HSE06 gives the (Sr_Hf–Nb_Hf) defect complex in m-HfO2 (ground-state configuration in each charge state) (remark: not checked against measurements) a minimum eigenvalue of the elastic dipole tensor P(q = -1), electron chemical potential at the VBM (positive for a defect that expands the host) of 7.4 eV, an intermediate principal double-force moment of the defect (elastic dipole, positive = expansive), charge -1, Fermi level at the top of the valence band of 13.1 eV and a largest principal value of the elastic dipole tensor in charge state -1 with the Fermi level at the VBM (positive for lattice expansion) of 18.6 eV.